orthorhombic HInO$_2$ in Pmn2$_1$, (100) face, 5.0 Å film
functional: r²SCAN
surface energy γ: 1.50 J/m2

BaCa2F6 in Immm, (010) surface, 8.7 Å film
functional: GGA-PBE
surface energy γ: 0.82 J/m2

tetragonal BaFe$_2$As$_2$, (101) face, 11.4 Å film
functional: GGA-PBE
remark: doubtful
surface energy γ: 1.17 J/m2

C54 TiGe$_2$ in Fddd, (010) face, 10.8 Å film
functional: GGA-PBEsol
surface energy γ: 1.56 J/m2

rhombohedral ordered ZnSe$_{0.5}$Te$_{0.5}$ in R3m, (11-20) face, 4.1 Å film
functional: GGA-PBEsol
surface energy γ: 0.28 J/m2

Ag2Se in P212121, (100) surface, 9.0 Å film
functional: rSCAN
remark: doubtful: it includes the strain energy of another functional's geometry
surface energy γ: 0.21 J/m2

rhombohedral ordered PbS$_{0.8}$Se$_{0.2}$ in R-3m, (11-20) face, 8.4 Å film
functional: PET-OMat-S (machine-learned potential)
surface energy γ: 0.24 J/m2

MnP-type NiSi in Pnma, (001) face, 14.0 Å film
functional: GGA-PBE
surface energy γ: 1.92 J/m2